Computed values

Task: estimate the HISS+SOC result for LiAu2Sn (Fm-3m).
Answer: theoretical energy gap 0.00 eV

Q: What does TASK give for Al2SiS (I-42d) (-1% uniaxial strain along [100])?
A: The theoretical energy gap is 1.82 eV.